{"formula": "tetragonal HfLaPt2Sc", "sg": "I-4m2", "case": "Zr_Hf center, dopant: Zr, 20%", "xc": "r²SCAN", "lattice constant a [Å]": 4.574, "lattice constant c [Å]": 10.96, "mean distance from the doped site to its 4 nearest neighbours [Å]": 2.704, "change in volume per atom [%]": 0.219}
{"formula": "orthorhombic Cd8SeTe7", "sg": "Fmm2", "case": "Sb_Te center (site 1 of 3), dopant: Sb, 7.14%", "xc": "r²SCAN", "lattice constant a [Å]": 9.151, "lattice constant b [Å]": 18.32, "lattice constant c [Å]": 13.10, "mean distance from the doped site to its 4 nearest neighbours [Å]": 2.772, "change in volume per atom [%]": -0.184}
{"formula": "orthorhombic IrRuScZr", "sg": "Imm2", "xc": "r²SCAN", "lattice constant a [Å]": 4.580, "lattice constant b [Å]": 4.584, "lattice constant c [Å]": 6.471, "density [g/cm³]": 10.50, "mean distance to the nearest neighbour [Å]": 2.804, "mean distance from Zr to its 8 nearest neighbours [Å]": 2.805}
{"formula": "K3TaSeTe3", "sg": "R3m", "case": "Sb substituting for Te, 1 in 12", "xc": "HSE", "lattice constant a [Å]": 12.62, "lattice constant c [Å]": 7.099, "mean distance from the doped site to its nearest neighbour [Å]": 2.696, "change in volume per atom [%]": 0.020}
{"formula": "La12InSn3", "sg": "P4/mmm", "case": "Ga substituting for Sn (site 1 of 2), 1 in 6", "xc": "r²SCAN", "lattice constant a [Å]": 5.043, "lattice constant c [Å]": 20.14, "mean distance from the doped site to its 12 nearest neighbours [Å]": 3.523, "change in volume per atom [%]": -0.733}
{"formula": "tetragonal scheelite BiO4V", "xc": "HSE", "lattice constant a [Å]": 5.110, "lattice constant c [Å]": 11.63, "observed": "a = 5.147, c = 11.722 Å (tetragonal scheelite type)"}
{"formula": "tetragonal Ge2LaMgRu2", "sg": "P4mm", "xc": "r²SCAN", "lattice constant a [Å]": 4.303, "lattice constant c [Å]": 6.465}
{"formula": "orthorhombic As2GaIn2Sb", "sg": "Pmm2", "case": "Si_Ga center (next to 4 As), on 1 of 4 sublattice sites", "xc": "r²SCAN", "lattice constant a [Å]": 4.332, "lattice constant b [Å]": 4.346, "lattice constant c [Å]": 18.24, "mean distance from the doped site to its 4 nearest neighbours [Å]": 2.442, "change in volume per atom [%]": -0.012}
{"formula": "TaAuAg", "case": "(110) film, about 8 Å thick", "xc": "GGA-PBEsol", "lattice constant a [Å]": 4.013, "lattice constant b [Å]": 12.66, "mean distance to the nearest neighbour [Å]": 2.810, "height between the outermost atoms [Å]": 6.118}
{"formula": "tetragonal F4Fr5H", "sg": "I4/m", "xc": "HSE", "lattice constant a [Å]": 9.905, "lattice constant c [Å]": 6.267, "density [g/cm³]": 6.439, "mean distance to the nearest neighbour [Å]": 3.098, "shortest distance between two atoms [Å]": 3.089}
{"formula": "monoclinic Pb7S3Se3Te", "sg": "Cm", "case": "Na_Pb center (site 2 of 7), on 1 of 21 sublattice sites", "xc": "r²SCAN", "lattice constant a [Å]": 7.494, "lattice constant b [Å]": 4.310, "lattice constant c [Å]": 24.94, "mean distance from the doped site to its 6 nearest neighbours [Å]": 3.044, "change in volume per atom [%]": -1.085}
{"formula": "hexagonal BeNaP", "sg": "P-6m2", "case": "Al_Be center, on 1 of 12 sublattice sites", "xc": "r²SCAN", "lattice constant a [Å]": 3.690, "lattice constant c [Å]": 4.466, "mean distance from the doped site to its 3 nearest neighbours [Å]": 2.270, "change in volume per atom [%]": 1.657}
{"formula": "Ca2RhIr3Sn4", "sg": "P-4m2", "xc": "r²SCAN", "lattice constant a [Å]": 4.423, "lattice constant c [Å]": 10.96}
{"formula": "trigonal C3HfNbW", "sg": "P3m1", "case": "N_C center (next to 3 Hf and 3 W), dopant: N, 16.7%", "xc": "r²SCAN", "lattice constant a [Å]": 3.172, "lattice constant c [Å]": 7.742, "mean distance from the doped site to its 6 nearest neighbours [Å]": 2.292, "change in volume per atom [%]": -0.256}
{"formula": "Ti3S4Te2", "sg": "C2/m", "xc": "rVV10", "lattice constant a [Å]": 15.02, "lattice constant b [Å]": 3.507, "lattice constant c [Å]": 8.567, "density [g/cm³]": 4.118, "mean distance to the nearest neighbour [Å]": 2.479, "β of the conventional cell [°]": 109.6}
{"formula": "hexagonal MgS", "sg": "P63mc", "case": "P_S center (site 2 of 3), on 1 of 24 sublattice sites", "xc": "r²SCAN", "lattice constant a [Å]": 4.002, "lattice constant c [Å]": 19.64, "mean distance from the doped site to its 4 nearest neighbours [Å]": 2.530, "change in volume per atom [%]": 0.527}
{"formula": "monoclinic Al12As23Ga9GeIn3", "sg": "Cm", "xc": "r²SCAN", "lattice constant a [Å]": 7.003, "lattice constant b [Å]": 12.13, "lattice constant c [Å]": 26.67}
{"formula": "hexagonal Cu2Ta", "sg": "P6/mmm", "case": "Nb_Ta center, on 1 of 12 sublattice sites", "xc": "r²SCAN", "lattice constant a [Å]": 4.240, "lattice constant c [Å]": 2.595, "mean distance from the doped site to its 14 nearest neighbours [Å]": 2.748, "change in volume per atom [%]": 0.018}
{"formula": "triclinic BiO5SrV", "sg": "P-1", "xc": "HSE", "lattice constant a [Å]": 5.871, "lattice constant b [Å]": 7.107, "lattice constant c [Å]": 7.192}
{"formula": "orthorhombic O3SeSr", "sg": "Pnma", "case": "Zr_Se center, on 1 of 8 sublattice sites", "xc": "HSE", "lattice constant a [Å]": 12.86, "lattice constant b [Å]": 5.587, "lattice constant c [Å]": 4.393, "mean distance from the doped site to its 3 nearest neighbours [Å]": 1.927, "change in volume per atom [%]": 1.678}
{"formula": "hexagonal CaCu2Zn9", "sg": "P6/mmm", "case": "In_Zn center (8-fold site), on 1 of 27 sublattice sites", "xc": "r²SCAN", "lattice constant a [Å]": 8.268, "lattice constant c [Å]": 3.175, "mean distance from the doped site to its 8 nearest neighbours [Å]": 2.843, "change in volume per atom [%]": 1.798}
{"formula": "La2Pd2PAsO2", "sg": "P4mm", "case": "Si substituting for As, 1 in 4", "xc": "r²SCAN", "lattice constant a [Å]": 4.176, "lattice constant c [Å]": 8.401, "mean distance from the doped site to its 4 nearest neighbours [Å]": 2.366, "change in volume per atom [%]": -0.128}
{"formula": "tetragonal AlFe3", "sg": "P4/mmm", "case": "Ni_Fe center (next to 2 Al and 12 Fe), on 1 of 24 sublattice sites", "xc": "r²SCAN", "lattice constant a [Å]": 3.026, "lattice constant c [Å]": 5.331, "mean distance from the doped site to its 14 nearest neighbours [Å]": 2.670, "change in volume per atom [%]": 0.028}
{"formula": "orthorhombic AgS4YZr", "sg": "Imma", "case": "Bi_S center (next to 1 Ag, 2 Y and 1 Zr), on 1 of 16 sublattice sites", "xc": "r²SCAN", "lattice constant a [Å]": 7.604, "lattice constant b [Å]": 7.991, "lattice constant c [Å]": 11.12, "mean distance from the doped site to its 4 nearest neighbours [Å]": 2.973, "change in volume per atom [%]": 1.909}